{"formula": "NaCd₁₂In", "sg": "Ima2, orthorhombic", "xc": "r²SCAN", "net magnetization [μ_B/atom]": 0.00}
{"formula": "K₃AgAl₄O₈", "sg": "P2₁/c, monoclinic", "xc": "r²SCAN+rVV10", "net magnetization [μ_B/atom]": 0.00}
{"formula": "Sr₄LaIr", "sg": "I4/m, tetragonal", "xc": "r²SCAN", "net magnetization [μ_B/atom]": 0.00}
{"formula": "Li₂PtSb", "sg": "F-43m, cubic", "xc": "r²SCAN", "net magnetization [μ_B/atom]": 0.00}
{"formula": "zinc hexafluorostannate (ZnSnF₆)", "sg": "R-3, rhombohedral", "xc": "r²SCAN", "net magnetization [μ_B/atom]": 0.00}
{"formula": "Cu₂Be₁₃Te₁₄", "sg": "P222₁, orthorhombic", "xc": "r²SCAN+rVV10", "net magnetization [μ_B/atom]": 0.00}
{"formula": "TiN2", "sg": "P-6m2", "xc": "r²SCAN", "net magnetization [μ_B/atom]": 0.00}
{"formula": "Mg₂Pt₃O₈", "sg": "P6₃mc, hexagonal", "xc": "HSE", "net magnetization [μ_B/atom]": 0.00}
{"formula": "Y3Be3Al2Si", "sg": "P-62m", "xc": "r²SCAN", "net magnetization [μ_B/atom]": 0.00}
{"formula": "Au₂GaSb", "sg": "P-6m2, hexagonal", "xc": "r²SCAN", "net magnetization [μ_B/atom]": 0.00}
{"formula": "Cu32OTe24", "sg": "Cm", "xc": "r²SCAN", "net magnetization [μ_B/atom]": 0.00}
{"formula": "Li2ZrN2", "sg": "P-3m1", "xc": "r²SCAN", "net magnetization [μ_B/atom]": 0.00}
{"formula": "Hf₃BeBN₂", "sg": "R3m, rhombohedral", "xc": "r²SCAN", "net magnetization [μ_B/atom]": 0.00}
{"formula": "Cu3Ge", "sg": "I4/mmm", "xc": "GGA-PBEsol", "net magnetization [μ_B/atom]": 0.00}
{"formula": "Ta2Ru4ZnSi", "sg": "P4/mmm", "xc": "r²SCAN+rVV10", "net magnetization [μ_B/atom]": 0.00}
{"formula": "silicon diselenide (SiSe₂)", "sg": "I-4, tetragonal", "xc": "HSE", "net magnetization [μ_B/atom]": 0.00}
{"formula": "Ta2Fe4InGa", "sg": "P4/mmm", "xc": "r²SCAN", "net magnetization [μ_B/atom]": 0.00}
{"formula": "ScHfNb4", "sg": "P-3m1", "xc": "GGA-PBEsol", "net magnetization [μ_B/atom]": 0.00}
{"formula": "thoreaulite (SnTa₂O₆)", "xc": "r²SCAN+rVV10", "net magnetization [μ_B/atom]": 0.00}
{"formula": "TlSnF₆", "sg": "R-3, rhombohedral", "xc": "r²SCAN", "net magnetization [μ_B/atom]": 0.00}
{"formula": "K4Ba3Bi7O21", "sg": "R3", "xc": "r²SCAN+rVV10", "net magnetization [μ_B/atom]": 0.00}
{"formula": "LaPrNiN2", "sg": "Pnma", "xc": "r²SCAN", "remark": "4f moments left out", "net magnetization [μ_B/atom]": 0.00}
{"formula": "MgAgAu14", "sg": "P4/mmm", "xc": "r²SCAN+rVV10", "net magnetization [μ_B/atom]": 0.00}
{"formula": "NaTl₂LaS₃", "sg": "P2₁/m, monoclinic", "xc": "r²SCAN+rVV10", "net magnetization [μ_B/atom]": 0.00}
{"formula": "DySc₂Ta₃N₆", "sg": "P6₃/mcm, hexagonal", "xc": "r²SCAN", "remark": "4f moments left out", "net magnetization [μ_B/atom]": 0.00}
{"formula": "pentlandite nonacobalt octasulfide", "xc": "r²SCAN", "remark": "the magnetic order is undecided", "net magnetization [μ_B/atom]": 0.00}
{"formula": "RaInO₃", "sg": "Pm-3m, cubic", "xc": "r²SCAN", "net magnetization [μ_B/atom]": 0.20}
{"formula": "RhSiSe", "sg": "P2₁3, cubic", "xc": "r²SCAN+rVV10", "net magnetization [μ_B/atom]": 0.00}
{"formula": "In₂Al₂GeTe₄", "sg": "C2, monoclinic", "xc": "r²SCAN+rVV10", "net magnetization [μ_B/atom]": 0.00}
{"formula": "Ta₂FeCoSnSb", "sg": "R3m, rhombohedral", "xc": "r²SCAN+rVV10", "net magnetization [μ_B/atom]": 0.00}
{"formula": "Ag₂AuGe", "sg": "Pmm2, orthorhombic", "xc": "r²SCAN", "net magnetization [μ_B/atom]": 0.00}
{"formula": "hafnium monosilicide (HfSi)", "sg": "F-43m, cubic", "xc": "HSE06+D3", "net magnetization [μ_B/atom]": 0.00}